At the DFT (r2SCAN) level, Ca7H12Cl2 (space group P-6) (remark: signs depend on the cell's orientation) shows a second-order nonlinear coefficient d11 of 0.21 pm/V and a second-order nonlinear coefficient d22 of 0.10 pm/V. At the DFT (r2SCAN) level, Sr6Sc2Al4O15 (space group C2) (remark: signs depend on the cell's orientation) shows a second-order nonlinear coefficient d22 of -0.70 pm/V, a second-order nonlinear coefficient d14 of -0.17 pm/V, a second-order nonlinear coefficient d23 of 0.16 pm/V and a second-order nonlinear coefficient d16 of -0.07 pm/V. According to DFT (r2SCAN), pyrargyrite (Ag3SbS3) (space group R3c) (remark: signs depend on the cell's orientation) has a second-order nonlinear coefficient d33 of 39.4 pm/V, a second-order nonlinear coefficient d31 of -7.94 pm/V and a second-order nonlinear coefficient d22 of -1.69 pm/V. According to DFT (r2SCAN), ordered CuAlTe1.5Se0.5 (space group C2) (remark: signs depend on the cell's orientation) has a second-order nonlinear coefficient d23 of 19.3 pm/V, a second-order nonlinear coefficient d14 of 18.0 pm/V, a second-order nonlinear coefficient d16 of -12.3 pm/V and a second-order nonlinear coefficient d22 of 8.71 pm/V. According to DFT (r2SCAN), 3R-gallium(II) selenide (remark: signs depend on the cell's orientation) has a second-order nonlinear coefficient d22 of 30.5 pm/V, a second-order nonlinear coefficient d33 of -1.54 pm/V and a second-order nonlinear coefficient d31 of -1.34 pm/V. According to DFT (r2SCAN), Bi6TiO8(PO4)2 (space group C2) (remark: signs depend on the cell's orientation) has a second-order nonlinear coefficient d16 of 1.95 pm/V, a second-order nonlinear coefficient d22 of 1.56 pm/V, a second-order nonlinear coefficient d23 of 0.46 pm/V and a second-order nonlinear coefficient d14 of -0.30 pm/V. At the DFT (r2SCAN) level, Ca4Al6CrO16 (space group I-4) (remark: signs depend on the cell's orientation) shows a second-order nonlinear coefficient d31 of 0.93 pm/V and a second-order nonlinear coefficient d14 of -0.15 pm/V. According to DFT (r2SCAN), LaGeBO5 (lanthanum borogermanate) (space group P31) (remark: signs depend on the cell's orientation) has a second-order nonlinear coefficient d11 of 0.94 pm/V, a second-order nonlinear coefficient d33 of -0.92 pm/V, a second-order nonlinear coefficient d31 of 0.55 pm/V and a second-order nonlinear coefficient d22 of 0.49 pm/V. According to DFT (r2SCAN), MgInGaTe4 (space group I-4) (remark: signs depend on the cell's orientation) has a second-order nonlinear coefficient d14 of 72.6 pm/V and a second-order nonlinear coefficient d31 of -21.4 pm/V. According to DFT (r2SCAN), BeZnSi2P4 (space group I-4) (remark: signs depend on the cell's orientation) has a second-order nonlinear coefficient d14 of -35.1 pm/V and a second-order nonlinear coefficient d31 of -1.63 pm/V. According to DFT (r2SCAN), In4P6N12S (space group Cm) (remark: signs depend on the cell's orientation) has a second-order nonlinear coefficient d33 of 9.67 pm/V, a second-order nonlinear coefficient d31 of 9.62 pm/V, a second-order nonlinear coefficient d11 of 7.48 pm/V, a second-order nonlinear coefficient d13 of 4.79 pm/V, a second-order nonlinear coefficient d32 of 3.88 pm/V and a second-order nonlinear coefficient d12 of -2.70 pm/V. According to DFT (r2SCAN), IOF3 (iodine oxide trifluoride) (space group P212121) (remark: signs depend on the cell's orientation) has a second-order nonlinear coefficient d14 of 0.34 pm/V. At the DFT (r2SCAN) level, Ga4B6O15 (space group R3) (remark: signs depend on the cell's orientation) shows a second-order nonlinear coefficient d33 of 1.20 pm/V, a second-order nonlinear coefficient d31 of -1.07 pm/V, a second-order nonlinear coefficient d11 of -0.36 pm/V and a second-order nonlinear coefficient d22 of 0.09 pm/V. According to DFT (r2SCAN), Ga2S3 (gallium sesquisulfide) (space group Cm) (remark: signs depend on the cell's orientation) has a second-order nonlinear coefficient d33 of -10.1 pm/V, a second-order nonlinear coefficient d12 of 7.79 pm/V, a second-order nonlinear coefficient d13 of -7.41 pm/V, a second-order nonlinear coefficient d31 of 4.68 pm/V, a second-order nonlinear coefficient d32 of 3.62 pm/V and a second-order nonlinear coefficient d11 of 1.18 pm/V. At the DFT (r2SCAN) level, BaCaZnP2 (space group Cmc21) (remark: signs depend on the cell's orientation) shows a second-order nonlinear coefficient d33 of -27.2 pm/V, a second-order nonlinear coefficient d32 of -5.80 pm/V and a second-order nonlinear coefficient d31 of 0.74 pm/V. At the DFT (r2SCAN) level, Ag2Nb4O11 (space group Cc) (remark: signs depend on the cell's orientation) shows a second-order nonlinear coefficient d33 of -19.6 pm/V, a second-order nonlinear coefficient d32 of -2.68 pm/V, a second-order nonlinear coefficient d12 of -2.34 pm/V, a second-order nonlinear coefficient d11 of -2.20 pm/V, a second-order nonlinear coefficient d31 of -1.71 pm/V and a second-order nonlinear coefficient d13 of -1.35 pm/V.